Computed values

Compound & Symmetry & System & Theory & Lowest optical-branch frequency at the BZ center (negative for an imaginary mode) [cm⁻¹] \\
\hline
ordered Hf0.5Zr0.5SiO4 & C222, no. 21 & under uniaxial strain of -1% in the [100] direction & PET-OMAD-S (machine-learned potential) & 100.9 \\
cubic ZrO2 & Fm-3m, no. 225 & - & PBE & 218.8 \\